formula; symmetry; system; method; remark; result; observed
orthorhombic TiPb3O5; Pmmn, No. 59; -; HSE06; -; calculated band gap 3.35 eV; -
rock-salt tantalum monocarbide; Fm-3m, No. 225; (100) slab; r2SCAN; -; adsorption energy of H by r2SCAN -0.027 eV; -
monoclinic RuHf15Ge16; Cm, No. 8; -; r2SCAN; -; volume 18.0 Å³ per atom; -
Rb3SbSe3; P213; -; G₀W₀@r2SCAN; -; calculated band gap by G0W0 4.07 eV; -
rock-salt YP; Fm-3m; -; r2SCAN+rVV10; -; "density 4.38 g/cm³; cohesive energy 5.83 eV/atom; states at Fermi level 0.077 per eV per atom"; density = 4.32 g/cm³ (X-ray), cohesive energy = 1051 kJ/mol (heats of formation)
monoclinic GaCo4Fe; C2/m, No. 12; single vanadium impurity atom; r2SCAN; -; "heat of solution of V -0.31 eV; heat of solution of V at saturation 0.44 eV; change of volume by one atom of V -0.4 Å³"; -
cubic GaCa4Li; F-43m, No. 216; -; r2SCAN; -; "largest atomic moment 0.10 μB; magnetisation 0.01 T; size of the spin polarisation at Fermi level 10 %"; -
tetragonal CdHgMg2Se4; P-4m2, No. 115; -; r2SCAN+rVV10; -; energy of formation -0.96 eV per atom; -
tetragonal ZrGeTe; P4/nmm, No. 129; -; r2SCAN; -; bulk modulus 40 GPa; -
rhombohedral Zr3N; R-3c, No. 167; Cl at an interstitial site; r2SCAN; -; "binding energy of one added Cl atom 0.93 eV; volume that one added Cl atom takes up 12.0 Å³; change of the cell's net moment with one Cl atom added 0.00 μB"; -
Y7Cu16MnO32; C2; -; r2SCAN+U; -; calculated band gap 0.55 eV; -
CsZnTl4; Cmcm; -; r2SCAN; -; bulk modulus 24 GPa; -
Sr3CaS4; Cmmm; -; r2SCAN+rVV10; -; "density 3.42 g/cm³; energy above competing phases 14 meV/atom; cohesive energy 5.02 eV/atom"; -
ScMg2Al; Pmmm; -; r2SCAN; -; bulk modulus 59 GPa; -
orthorhombic Nb3GaO9; Pmc2_1, No. 26; -; r2SCANh; -; calculated band gap 3.92 eV; -
InTi2N MAX phase; -; O at an interstitial site; r2SCAN; with a doubt in its output; binding energy of one added O atom 2.85 eV; -
orthorhombic AlHf3C; Cmcm, No. 63; (130) slab; r2SCAN; -; surface energy 2.06 J/m²; -
monoclinic Ca2Si5N8; Cc, No. 9; -; r2SCAN; -; volume 12.0 Å³ per atom; -
tetragonal Gd2O6Se; I-42m, No. 121; -; r2SCAN; -; "largest atomic moment 6.86 μB; magnetisation 0.00 T; lead of parallel spins over the best other order -4 meV per magnetic atom"; -
tetragonal BeNb2; I4/mcm, No. 140; -; r2SCAN; -; volume 14.8 Å³ per atom; -
wurtzite-stannite CdCu2SiS4; -; Br at an interstitial site; the study of a defect (r2SCAN, against HSE06's band edges); -; "defect's formation energy in mid-gap, under the growth that favours it 3.72 eV; interstitial's formation energy in mid-gap, from its element 2.64 eV"; -
KZn4As2P; R-3m; -; r2SCAN+rVV10; -; bulk modulus 53 GPa; -
cubic AgRuLa4; F-43m, No. 216; -; r2SCAN; -; net moment 0.00 μB per atom; -
orthorhombic Pt2Rh; Immm, No. 71; (013) slab; r2SCAN; -; surface energy 1.82 J/m²; -